DFT results

LDA run on CoNiCu2 (No. 44) (remark: doubtful: it includes the strain energy of another functional's geometry) finished: enthalpy of formation = 0.1 eV/atom
GGA-PBEsol run on LaCoGa2Bi (No. 123) finished: DOS within ~0.4 eV of E_F = 0.683 states/eV per atom, Hill shear modulus = 31.44 GPa, Hill-averaged Young's modulus = 82.86 GPa, C11 = 157.8 GPa, C12 = 56.55 GPa, C13 = 33.63 GPa
PBEsol+DMFT run on Cr2TiTe4 (No. 12) finished: calculated band gap = 0.0 eV
r²SCAN run on InAl2GaAs2Sb2 (No. 1) finished: atomic volume = 27 Å³/atom
HSE06 run on NiPtZn6 (P4/mmm), 1 + 1 superlattice finished: calculated band gap = 0.0 eV
r²SCAN run on MnCoFe2Al8 (P4/mmm), 1 + 1 superlattice (remark: doubtful) finished: incompressibility = 90 GPa
PET-OMAD-S (machine-learned potential) run on Ti6HfAl (No. 187), 1/1 superlattice finished: Debye temperature from elastic wave velocities = 349.1 K
GGA-PBEsol run on LaGaTe2 (No. 31) finished: enthalpy of formation = -1.1 eV/atom
r²SCAN run on PtAuAg2 (R-3m), 4 + 4 superlattice finished: ρ = 15.12 g cm⁻³, mean nearest-neighbour (NN) spacing = 2.849 Å, a-axis length = 2.850 Å, unit-cell edge length c = 113.9 Å, mean Au–neighbor distance (12 nearest neighbors) = 2.888 Å, mean Pt–neighbor distance (12 nearest neighbors) = 2.850 Å
GW (G0W0@PBEsol) run on Mg3ZnSe2S2 (Pm), 2 + 2 superlattice finished: photon energy at which the absorption coefficient reaches 10 μm⁻¹ = 4.777 eV, reflectance at 589 nm = 13.30 %, refractive index n (λ = 589 nm) = 2.148, optical constant k at λ = 589 nm = 0.000, refractive index n (λ = 193 nm) = 2.981, optical constant k at λ = 193 nm = 1.143
BEEF-vdW run on Li2Au2Ni (No. 59), 2/2 superlattice (remark: doubtful: it includes the strain energy of another functional's geometry) finished: enthalpy of formation = -0.2 eV/atom
HSE06 run on Zn2SnGeAs4 (No. 7), 2/2 superlattice (remark: doubtful: a label or description may not fit the structure that was computed) finished: enthalpy of formation = -0.3 eV/atom